DFT results

FeCo₆Ga₅ (#65) | r²SCAN | average vacancy-set energy: 0.64 eV
Zn₁₆Ga₈PO₁₆N₇ (#6) | B3LYP | heat of formation: -1.24 eV atom⁻¹
ThCr2Si2-type BaRh₂As₂, (105) facet | r²SCAN | surface energy γ: 0.76 J/m²
ScHf₃N₂ (#164), interstitial helium | r²SCAN (remark: in a cell of 24 atoms) | binding energy for single-He insertion: -2.27 eV | change in cell volume induced by one extra helium atom: 3.2 Å^3
CaTl₂Bi (#123) | r2SCAN+rVV10 | average vacancy-set energy: 0.77 eV
lithium nitrate (#167) | HSE | computed smallest direct band-gap energy E_g,dir: 5.67 eV | mass per unit volume: 2.36 g cm⁻³ | formation energy with respect to competing phases: -219 meV/atom; vs observed: density 2.38 g/cm³ (hexagonal)
CoMo₁₇N₃₆ (#160) | r²SCAN (remark: the magnetic order is undecided) | total magnetic moment per atom: 0.00 μB/atom
ScPtAl (#62) | r²SCAN | incompressibility: 136 GPa
Ca₂HgZnSe₄ (#121) | DD-r2SCANH with spin-orbit coupling | computed band gap E_g: 2.34 eV
Tb₂CoAl₄Ge₂ (#139) | r²SCAN | incompressibility: 99 GPa
CdBeSi2N4 (I-4), (101) surface | r²SCAN (remark: may be polar) | surface energy γ: 2.20 J/m²
luzonite-type In₀.₂₅Ga₀.₇₅As | QSGW | computed band gap E_g: 1.27 eV; vs observed: In0.25Ga0.75As (alloy, F-43m): band gap 1.18 eV (film, strained on GaAs, optical measurement)